{"compound": "CsRbSnBr6", "space_group": "F-43m", "system": "(110) surface, 11.8 Å film", "method": "MACE-MPA-0 (machine-learned potential)", "surface formation energy [J m-2]": 0.1}